Calculations on the (0 0 1) surface plane of La3Ni8P8 (P4/mmm) (NM calculation) with r2SCAN yield a surface formation energy of 0.69 J/m2.
With the study of adsorption in BEEF-vdW (on RPBE's structures), we obtain for the (10-10) surface plane of IrPd7Bi2Sb6 (P-3m1) a BEEF-vdW ensemble uncertainty in the H adsorption energy of 0.10 eV, a BEEF-vdW ensemble uncertainty in the S adsorption energy of 0.14 eV and a BEEF-vdW ensemble uncertainty in the adsorption energy difference between H and S of 0.11 eV.
Calculations on Li2YSiN3 (C2/m) with r2SCAN yield a heat of formation of -1.20 eV/atom.
With r2SCAN+rVV10, we obtain for NaCa7Cu6O12Cl4 (Amm2) a modulus of rigidity of 55 GPa and an E-modulus of 137 GPa.
With r2SCANh, we obtain for CaZn15S16 (Pm) an atomic volume of 20.1 Å^3/atom.
Calculations on Li2La3AlTa2O12 (I41/acd) with HSE06 yield a calculated lowest direct bandgap of 5.83 eV, a calculated band gap including spin-orbit coupling of 5.77 eV, a density of 6.50 g cm⁻³ and a formation energy with respect to competing phases of -2 meV/atom.
With r2SCAN, we obtain for the (11-26) surface plane of Ta4PtZn2 (P6222) a work function of 4.28 eV.
Calculations on the (01-12) surface plane of KSc2O2N (P-3m1) with r2SCAN+rVV10 yield a VBM depth below vacuum of 3.55 eV.